Within PBE, monoclinic Ge9Si (space group Cm, monoclinic) is found to have a lattice constant a of 7.026 Å, a cell parameter along the b axis of 4.057 Å and a cell parameter along the c axis of 16.71 Å.